{"compound": "MgZn5O6", "space_group": "P-3m1", "system": "-3% uniaxial strain along [11-20], other dimensions held", "method": "rigid-ion Morse (force field)", "ΔE vs. the undeformed cell [meV per atom]": 9.438, "uniaxial stress (tension positive) [GPa]": -11.47}
{"compound": "Bi₂O₃", "space_group": "#164", "method": "PET-OMAD-S (machine-learned potential)", "remark": "without LO-TO splitting", "highest-frequency Γ mode without LO–TO splitting [cm-1]": 406}
{"compound": "PbZr₃O₄Cl₆", "space_group": "#225", "system": "at 12 GPa", "method": "HSE06@PBE", "computed minimum vertical band gap [eV]": 3.149}
{"compound": "Ba₂ZrTiO₆", "space_group": "#25", "system": "-1.6% uniaxial strain along [100]", "method": "DFT (PBEsol)", "largest O–ligand distance in the first coordination shell [Å]": 2.127, "strain averaged over the two transverse directions [%]": 0.419}
{"compound": "ordered W₀.₅Mo₀.₅O₃", "system": "nanosheet", "method": "DFT (PBEsol)", "remark": "doubtful", "VBM depth below vacuum [eV]": 8.13}
{"compound": "Ge₂ZrTiO₆", "space_group": "#123", "method": "SevenNet-0 (machine-learned potential)", "formation energy [eV per atom]": -1.96}
{"compound": "CuCoNi₂Al₄", "space_group": "#47", "method": "PET-OMat-S (machine-learned potential)", "bulk modulus B0 [GPa]": 150}
{"compound": "CoPt₆Si", "space_group": "#123", "method": "DFT-LDA", "DOS near EF (about ±0.4 eV) [states/eV per atom]": 1.085, "largest atomic spin magnetic moment [μB]": 1.947}